Calculated properties

* gallium arsenide, B_Ga defect, charge 0, atom: As with 1 B at 2.17 Å and 3 Ga at 2.49 Å, 2.2 Å from the defect: HSE06 ΔSCF on r2SCAN geometries (remark: such values missed their lab check; one k-point can split like atoms by about 0.3 eV) ΔBE(As 3d) vs. defect-free bulk 0.23 eV